Simulation summary

We ran DD-RSH-CAM on the Seᵢ[0] defect in rhombohedral MgCd₂Zn₂Se₅ in R3m, No. 160 (40-atom supercell) and found that its calculated widest gap near the Fermi level is 2.507 eV and its calculated gap between filled and empty levels is 2.507 eV.